| compound | symmetry | functional | energy of mixing from Mo3WS8 and Mo3WSe8 in the Imm2 structure [meV/atom] |
|---|---|---|---|
| Mo3WSe6S2 | Cm | rVV10 | 1.363 |